At the r2SCAN+rVV10 level, the reaction Si-O + HCl → Si-Cl + H-O of one molecule with one Si-O bond in amorphous silicon oxycarbide with 9% C and no H (modelled as Si42C10O64) (at one 1.68 Å bond picked for a low product, with the attacked Si bonded to 3 O and 1 C, and the leaving O to 2 Si at an angle of 125° to the bond, with the molecule beside it, before it reacts) (remark: the glass is a bond-switching model) shows a net atomic charge on the attacked Si (Bader) of 3.14 e, a Bader charge of the leaving oxygen of -1.62 e, a Bader charge on the Cl atom of the molecule of -0.35 e and a Bader charge q(H) of the transferred atom of 0.35 e.
According to PBEsol on r2SCAN+rVV10 cells, amorphous TeO2 (remark: a learned potential made the glass) has a calculated electronic gap with band tails included of 2.74 eV.
According to transition-state theory on optB88-vdW//r2SCAN+rVV10, the reaction SiH3(nBu) → C4H11Si* + H* (by C-H scission; SiH3(nBu) = butylsilane) on clean (111) surface of copper (0.88 nm² cell, gas at 10 Pa) (remark: r2SCAN+rVV10 missed its lab check on sticking probabilities; with estimated vibrations) has a common logarithm of the forward reaction rate coefficient (per second, from the adsorbed state) at 250 °C of 0.5.
According to B2GP-PLYP-D3(BJ)//ωB97X-D3(BJ), the gas-phase dissociative electron attachment e⁻ + RuMeF2 → RuMeF⁻ + F (remark: not checked against measurements; a structure keeps a stray imaginary mode) has a thermodynamic energy threshold E_thr at 0 K of 2.84 eV.
According to PBEsol, Hf₀.₅Zr₀.₅O₂ (polar orthorhombic Pca2₁) doped with Er on 6.25% of the cation sublattice and charge-balanced by vacancies on 1.56% of O sites ((001) film at +2% biaxial strain, one quasi-random Hf15Zr15Er2O63 cell, single domain, axis 1 the long one and 3 along the polarization as counted from fluorite) (remark: not checked against measurements) has a piezoelectric strain coefficient d33,f of a clamped thin film, normal to the film plane of -5.71 pm/V.
At the rev-vdW-DF2 level, the fragmentation of a C6 chain adsorbed on Rh(211) into surface-bound CCCC and C2 (chain-C6: a chain of bare carbon atoms) shows a transition-state C–C bond length for the bond being broken of 2.04 angstrom, a rigid-slab imaginary frequency at the first-order saddle point, given as a positive number of 559 cm⁻¹, a net QTAIM charge on the adsorbate in the transition state of -1.51 e and a ZPE correction to the forward barrier of -0.07 eV.
According to rev-vdW-DF2, the reaction RuF* → Ru* + F* on Ru(0001) has a Ru-F separation at the saddle point for the dissociating bond of 2.66 angstrom, a rigid-slab imaginary frequency at the first-order saddle point, given as a positive number of 146 cm⁻¹, a net QTAIM charge on the adsorbate in the transition state of -0.58 e and a ZPE correction to the forward barrier of -0.02 eV.
At the HSE06-D3(BJ)//r2SCAN+rVV10 with a CCSD(T) cluster correction level, the etch step (*O)3Si(CF3) + HF(g) → (*O)2SiF(CF3) + *OH (HF breaking the Si-O back bond) on α-cristobalite SiO2(101) with 4.9 single silanols per nm² (1.63 nm² cell) (remark: r2SCAN+rVV10 missed its lab check on barriers) shows an activation energy from the adsorbed state of 1.65 eV, a barrier height relative to the separated reactants of 1.18 eV and a reverse barrier height of 1.43 eV.
According to r2SCAN+rVV10, a C atom (in CH3; bonded to 3 H, and to 3 Co of the surface) of reacted AlMe2Cl (split into CH3Al (on Co), CH3 (on Co) and Cl (on Co)) on pristine cobalt (0001) substrate (coverage 1.19 per nm²) (remark: other products may be lower) has a C–H bond length of 1.11 angstrom, a C–Co bond length to the surface of 2.16 angstrom and a height h above the top non-H atom of the adsorbate-free slab of 1.7 angstrom.
According to PBEsol on HSE06 geometries, the Y vacancy in cubic yttrium oxide (No. 206) (charge +1, spin 1, on the Y site with 6 O at a mean 2.28 Å, about C1 symmetry, nucleus: Y with 6 O at 2.17 to 2.40 Å, 2.4 Å from the atom with the most spin) (remark: the state is in doubt; the isotropic part lacks core polarization) has a ⁸⁹Y Fermi contact coupling a_iso of 1.75 MHz and an Y-89 axial HFCC b (A∥ = a_iso + 2b) of -0.28 MHz.
According to optB88-vdW//rev-vdW-DF2, the reaction CoH(PF3)4(g) + 2 SiHCl3(g) → CoSi(s) + SiCl4(g) + 4 PF3(g) + 1/2 H2(g) + 2 HCl(g) (remark: this method missed its lab check, putting depositions too far uphill) has an electronic energy change of the reaction, ΔE of 2.62 eV, a reaction free energy at 200 °C with each gas at 1 bar of -0.81 eV, a reaction free energy at 300 °C with each gas at 1 bar of -1.46 eV and a reaction free energy at 400 °C with each gas at 1 bar of -2.10 eV.
At the rev-vdW-DF2 level, the reaction CF4* → CF3* + F* on Ir(211) (remark: not checked against measurements) shows a surface reaction energy ΔE, each adsorbate in its own cell of -0.96 eV.
At the rev-vdW-DF2 level, a parallel-aligned InSe homobilayer with AbbA-BccB stacking order (under a vertical pressure of 1 GPa, sites lettered from the bottom, anions in capitals) (remark: not checked against measurements; sensitive to the choice of valence shells) shows a van der Waals gap (distance between facing atomic planes) of 2.838 angstrom.
At the LAK on r2SCAN geometries level, a Ga atom (neighbours O at 1.90, 1.93, 1.94, 1.98 and 1.98 Å; H at 2.11 Å; nearest metal Ga at 2.98 Å; 2.11 Å from the defect) at interstitial H (charge 0; as H on metal; nearest metals Zn at 1.7 Å, Ga at 2.1 Å, Ga at 2.6 Å, In at 2.9 Å and In at 3.3 Å) in a-InGaZnO₄ obtained at a quenching rate of 3 K ps⁻¹ (remark: a learned potential made the glass; the structure isn't a minimum in HSE06; this form is never the stable one in HSE06) shows a s-orbital spin population in the atom's PAW sphere of -0.004 electrons, a p-orbital spin population in the atom's PAW sphere of -0.001 electrons and a nd↑ − nd↓ in the atom's PAW sphere of 0.009 electrons.
According to LAK on r2SCAN geometries, an In atom (bonded to 6 O; to 5 O without the defect; 3.90 Å from the defect) at an O vacancy holding one H (charge +1; as H on metal; the missing O was bonded to 1 Ga and 3 Zn; nearest metals Zn at 1.7 Å, Zn at 1.9 Å, Zn at 2.2 Å, Ga at 2.9 Å and Zn at 2.9 Å) in amorphous oxide with a metal composition of In:Ga:Zn = 1:3:6 (remark: such values missed their lab check, which had only other elements; a learned potential made the glass) has a C_Q (e²qQ/h) of ¹¹⁵In of 205 MHz.
At the B2GP-PLYP-D3(BJ)//ωB97X-D3(BJ) level, the gas-phase dissociative electron attachment e⁻ + Ti(NMe2)2(OH) → Ti(NMe2)(OH) + NMe2⁻ (remark: not checked against measurements) shows a thermodynamic energy threshold E_thr at 0 K of 3.16 eV.